When the reaction C-H* + RuO4 → C-(RuO4·H)* at a full inhibitor layer of (dimethylamino)trimethylsilane (bound by SiMe3(NMe2) + H* → SiC3H9* + C2H7N; 0.7 per nm²) on SiOCH, modeled as methylated amorphous SiO2 with 2.8 Si-CH3 and 1.4 OH per nm² (surface cell area 1.45 nm², p = 10 Pa) is calculated with transition-state theory on HSE06-D3(BJ)//r2SCAN+rVV10 (remark: not checked against measurements; one patch of a glass that a learned potential made; the product can fall back, so it assumes a further step that takes 1 s; the slab may have a lower form; with estimated vibrations), the log10 of the net rate per site in s⁻¹ at 150 °C, for this reaction in the absence of competing ones is -7.3, the log10 of the net rate per site in s⁻¹ at 250 °C, for this reaction in the absence of competing ones is -5.9 and the log10 of the net rate per site in s⁻¹ at 350 °C, for this reaction in the absence of competing ones is -4.8.